At the r²SCAN level, a Zn-on-Ga antisite neighboring an interstitial H atom in GaInO4Zn (space group #10) (0 charge state, Ga and Zn arranged in ordered rows) shows a Bader charge of In (one atom 3.1 Å from the defect's centre) of 1.91 e, a Bader charge of O (mean over 2 atoms 3.2 Å from the defect's centre) of -1.28 e, a Bader charge of O (mean over 2 atoms 3.7 Å from the defect's centre) of -1.30 e, a Bader charge of Zn (mean over 2 atoms 3.8 Å from the defect's centre) of 1.34 e, a Bader charge of Zn (mean over 2 atoms 4.0 Å from the defect's centre) of 1.32 e and a Bader charge of O (one atom 4.9 Å from the defect's centre) of -1.31 e.
At the r²SCAN level, indium interstitial in amorphous Al3O3N (charge state +1, averaged over the lowest-energy site in each cell) (remark: a learned potential made the glass) shows a Bader charge of In of 0.74 e and a net spin moment of 0 μB.
According to r²SCAN, N on O's site next to interstitial H in bixbyite In2O3 (space group Ia-3) (charge 0) has a Bader charge of In (mean over 2 atoms 2.2 Å from the defect's centre) of 1.88 e, a Bader charge of In (one atom 2.3 Å from the defect's centre) of 1.88 e, a Bader charge of O (one atom 2.4 Å from the defect's centre) of -1.30 e, a Bader charge of O (one atom 2.7 Å from the defect's centre) of -1.29 e, a Bader charge of O (mean over 2 atoms 2.8 Å from the defect's centre) of -1.29 e and a Bader charge of In (one atom 3.0 Å from the defect's centre) of 1.93 e.
According to r²SCAN, In diffusing by the vacancy mechanism in Al3Sc (space group #221) (substitutional on the Al site, paired with V_Al) has a Bader charge of In (in the lowest state) of -0.95 e, a magnetic moment of In (in the lowest state) of 0.0 μB, a relaxation volume (in the lowest state) of 5.7 Å³, a shortest In-Al distance (in the lowest state) of 2.87 Å and a shortest In-Sc distance (in the lowest state) of 2.90 Å.
According to r2SCAN+rVV10, In single atom on free-standing 1L h-BN with a 5-7-7-5 Stone-Wales defect (adatom site after deposition from below) (remark: the atom heals the defect) has a Bader charge of In of 0.06 e, a Hirshfeld moment of In of 0.81 μB, a net spin moment of 1 μB, a shortest In-N distance of 2.98 Å and a shortest In-B distance of 3.28 Å.
According to r²SCAN, Mg replacing In in zincblende InP (charge -1, atom: In with 4 P at 2.53 to 2.57 Å, 4.1 Å from the defect) has a Bader charge of In (ground state) of 0.82 e and a change in the Bader charge of In (from the perfect crystal) of 0.00 e.
At the r²SCAN level, an extra indium atom in a bond-switched, ordinary-density glassy SiO2 model (in charge state +1, mean value across supercells) (remark: the glass is a bond-switching model) shows a Bader charge of In (at the start of migration) of 0.93 e, a net spin moment (at the start of migration) of 0 μB, a distance from In to its nearest atom (at the start of migration) of 2.79 Å and a strain energy of the glass (at the start of migration) of 0.24 eV.
At the r²SCAN level, borosilicate glass with 4 B per 15 Si and one extra In atom (charge state +1, averaged over the lowest-energy site in each cell) (remark: the glass is a bond-switching model) shows a Bader charge of In of 0.93 e and a net spin moment of 0 μB.
At the r²SCAN level, (111) cleavage through a layer of substitutional In on Al sites in Al (space group #225) (Γ_In = 3.63 nm⁻² (1 per 4 primitive 2D cells), cell charge q = 0, cleavage between atomic planes spaced by 2.30 Å, pre-cleavage state with In in the host) shows a Bader charge of In of -0.88 e, a shortest In-Al distance of 2.82 Å and an expansion normal to the sheet of 0.19 Å.
According to r2SCAN on r2SCAN+rVV10 geometries, an In atom (bonded to 2 C, and to N of the surface) of intact adsorbed InMe3 on clean β-Si3N4(0001) surface (surface coverage 0.67 nm⁻²) (remark: the surface is metastable, as it has a lower form; partly dissociated, with a bond stretched by over 18%; at best metastable, as a reacted form is lower) has a Bader charge of In (ground state) of 1.30 e, a Bader charge of In (with the core hole, counting its charge) of 1.67 e and an adsorbate's gain of Bader electrons with the core hole (which overstates the charge transfer) of 0.25.
At the r²SCAN level, InSb (space group #216) shows a Bader charge of In (on the site beside 4 Sb) of 0.52 e and a Bader charge of Sb (on the site beside 4 In) of -0.52 e.
At the r2SCAN on r2SCAN+rVV10 geometries level, an In atom (bonded to 3 C, and to 3 Mo of the surface) of intact adsorbed InMe3 on clean Mo(110) (surface coverage 0.89 nm⁻²) (remark: partly dissociated, with a bond stretched by over 18%; at best metastable, as a reacted form is lower) shows a Bader charge of In (ground state) of 0.74 e, a Bader charge of In (with the core hole, counting its charge) of 0.88 e and an adsorbate's gain of Bader electrons with the core hole (which overstates the charge transfer) of 0.82.
According to r²SCAN, a single In atom inserted into an amorphous SiN:H network with 20 at.% H (charge state +3, averaged over the lowest-energy site in each cell) (remark: the glass is a bond-switching model; the guest binds to a flaw of the glass in some cells) has a Bader charge of In of 1.70 e and a net spin moment of 0 μB.
At the r²SCAN level, an extra In atom in amorphous W2N (relaxed from the largest voids, mean over sites) (remark: a learned potential made the glass) shows a Bader charge of In (at the easiest hop's saddle) of 0.60 e, a Bader volume of In (at the easiest hop's saddle) of 17.3 Å³, a magnetic moment of In (at the easiest hop's saddle) of 0.0 μB and a distance from In to its nearest atom (at the easiest hop's saddle) of 2.34 Å.
According to r2SCAN on r2SCAN+rVV10 geometries, an In atom (in CH3In; bonded to C, and to 2 O of the surface) of the adsorbed product of the step O-H* + O-InMe2* → (O)2InMe* + CH4 (earlier: InMe3 binds at O-H and loses Me as CH4) on amorphous SiO2 with 4.1 OH per nm² (coverage 0.69 per nm²) (remark: one small patch, and a learned potential made the glass; the surface is metastable, as it has a lower form; the product may have lower forms) has a Bader charge of In (ground state) of 1.60 e, a Bader charge of In (with the core hole, counting its charge) of 2.02 e and an adsorbate's gain of Bader electrons with the core hole (which overstates the charge transfer) of 0.32.
At the r2SCAN on r2SCAN+rVV10 geometries level, an In atom (bonded to 3 N) of gaseous tris(dimethylamido)indium (In(NMe2)3) (isolated molecule) shows a Bader charge of In (ground state) of 1.51 e and a Bader charge of In (with the core hole, counting its charge) of 1.83 e.
At the r2SCAN on r2SCAN+rVV10 geometries level, an In atom (bonded to 3 C, and to O of the surface) of intact adsorbed InMe3 on bare m-HfO2(-111) surface (surface coverage 0.76 nm⁻²) shows a Bader charge of In (ground state) of 1.36 e, a Bader charge of In (with the core hole, counting its charge) of 1.73 e and an adsorbate's gain of Bader electrons with the core hole (which overstates the charge transfer) of 0.18.
According to r²SCAN, In on Rh's site at the top of the slip by 1/6[11-2] on (111) in Rh (space group Fm-3m) has a Bader charge of In (on the site nearest the fault plane) of 0.79 e, a distance from In to its nearest atom (on the site nearest the fault plane) of 2.688 Å, a Bader charge of In (far from the fault) of 0.81 e, a distance from In to its nearest atom (far from the fault) of 2.729 Å and a relaxation volume (far from the fault) of 5.3 Å³.
According to r²SCAN, In diffusing by the vacancy mechanism in Si2Ti (space group #70) (substituting for Si, as a complex with a vacant Si site, axes ordered a < b < c) has a Bader charge of In (at the transition state) of -0.38 e, a magnetic moment of In (at the transition state) of 0.0 μB, a relaxation volume (at the transition state) of 13.2 Å³, a shortest In-Si distance (at the transition state) of 2.55 Å and a shortest In-Ti distance (at the transition state) of 2.57 Å.
According to r2SCAN+rVV10, one In atom on free-standing pristine monolayer 1H-MoS2 (where it lands) has a Bader charge of In of 0.74 e and a shortest In-S distance of 2.87 Å.
According to r²SCAN, In interstitial in hydrogenated amorphous silicon carbonitride (a-SiCN:H, 39 at.% H) (charge state +3, averaged over the lowest-energy site in each cell) (remark: the glass is a bond-switching model) has a Bader charge of In of 1.48 e and a net spin moment of 0 μB.
At the r²SCAN level, an In-on-As antisite in CuAu-type As2GaIn (In and Ga in alternate (001) planes (the real alloy is mostly random), charge 0, atom: In with 2 Ga at 2.53 Å and 2 In at 2.86 Å, part of the defect) shows a Bader charge of In (ground state) of 0.04 e and a change in the Bader charge of In (from the perfect crystal) of -0.67 e.
According to r2SCAN+rVV10, one In atom on a free-standing 1H-MoTe2 monolayer with a top-bottom Te vacancy pair at the closest possible separation (at its adsorption site) has a Bader charge of In of 0.39 e, a Hirshfeld moment of In of 0.01 μB, a net spin moment of 1 μB and a shortest In-Mo distance of 3.24 Å.
At the r2SCAN on r2SCAN+rVV10 geometries level, an In atom (in CH3In; bonded to C, and to 2 Si of the surface) of reacted InMe3 (split into CH3In (on Si) and 2 × CH3 (on Si)) on clean Si(100)-p(2×2) surface with asymmetric dimers (surface coverage 0.85 nm⁻²) (remark: other products may be lower) shows a Bader charge of In (ground state) of 0.69 e, a Bader charge of In (with the core hole, counting its charge) of 0.77 e and an adsorbate's gain of Bader electrons with the core hole (which overstates the charge transfer) of 0.75.